Computed values

crystal; symmetry; system; theory; mean atomic volume [Å3/atom]
Zr4Ag3In; P4/mmm; -; HSE06; 20.3
orthorhombic Ir2RhAl3; Cmmm; -; SCAN+rVV10; 12.9
cubic TaNiGa; F-43m; (001) biaxial strain, ε = +1%; HSE06; 15.6
tetragonal MoAlSb; I4mm; -; MACE-MPA-0 (machine-learned potential); 17.2
trigonal GeSi10C; P3m1; -; PBEsol; 18.6
orthorhombic CsRb3C4N4; Fmm2; -; MACE-MPA-0 (machine-learned potential); 27.5
tetragonal Al2Te5; I4/m; -; r²SCAN+D4; 32.1
orthorhombic Cs2Na2TiTe4; C222; -; r2SCAN; 43.3